Computed values

## wurtzite AlAs [P63mc, no. 186], +2.4% uniaxial strain along [0001]
GLLB-SC results
calculated smallest direct gap: 3.057 eV
experiment: unstrained AlAs (zincblende, F-43m): smallest direct gap 3.03 eV (300 K, excitonic gap, high impurity content, photoluminescence)

## rhombohedral Pb3CdSe2Te2 [R3m, no. 160], on the lattice of Hg3CdSe2Te2
M06-SX results
calculated smallest direct gap: 0.858 eV

## InSiTe3 [C2/m]
rVV10 results
calculated smallest direct gap: 0.431 eV

## triclinic Mg2Cd2SeS3 [P1, no. 1]
HSE06 results
calculated smallest direct gap: 2.705 eV

## monoclinic InGaAl4N3P3 [Cm, no. 8], -1.5% uniaxial strain along [100]
HSE06 results
calculated smallest direct gap: 1.331 eV
energy relative to the unstrained cell: 1.906 meV/atom
uniaxial stress, positive in tension: -2.569 GPa

## AgSnBr3 [P1], on the lattice of AgSnCl3
ωB97X results
calculated smallest direct gap: 7.485 eV

## CaCu2SiS4 [I-42m], +1.6% uniaxial strain along [100]
QSGW results
calculated smallest direct gap: 3.798 eV

## orthorhombic MgYGaO4 [Imma, no. 74]
HLE17 results
calculated smallest direct gap: 3.415 eV

## monoclinic Ca6Se3O2 [C2/m, no. 12]
GW (G0W0@HSE06) results
calculated smallest direct gap: 1.810 eV

## rhombohedral Mg2SeTe [R-3m, no. 166], -1.6% biaxial strain in the (0001) plane
HSEsol results
calculated smallest direct gap: 2.034 eV

## rhombohedral MgHg3SeTe3 [R3m, no. 160], +0.8% biaxial strain in the (0001) plane
HSE06 results
calculated smallest direct gap: 0.222 eV
energy relative to the unstrained cell: 0.998 meV/atom
mean in-plane stress, positive in tension: 0.594 GPa

## orthorhombic Hf3PbO8 [Immm, no. 71]
HSE06 results
calculated smallest direct gap: 2.953 eV

## rhombohedral Ge2C3 [R3m, no. 160]
HSE06 results
calculated smallest direct gap: 0.620 eV

## monoclinic BiSbTe3 [P2/m, no. 10], at 0.5 GPa
HISS+SOC results
remark: doubtful: the k-points may have missed a band edge, or a crossing of bands
calculated smallest direct gap: 0.363 eV

## calcite-type GaBO3 [R-3c], +1.6% uniaxial strain along [0001], other dimensions held
HSE06@PBE results
calculated smallest direct gap: 5.836 eV

## monoclinic Cs2PbBr4 [C2/m, no. 12]
r2SCAN+rVV10 results
calculated smallest direct gap: 3.387 eV